Calculated properties

Within DFT (PBE), HfVC [Pnma, orthorhombic] is found to have a density of states within about 0.4 eV of the Fermi level of 0.829 states/eV per atom. Nb2MoN3 [P-6m2, hexagonal] (-1.5% uniaxial strain along [1-100]) was studied in DFT (PBE), where its density of states within about 0.4 eV of the Fermi level equals 0.365 states/eV per atom.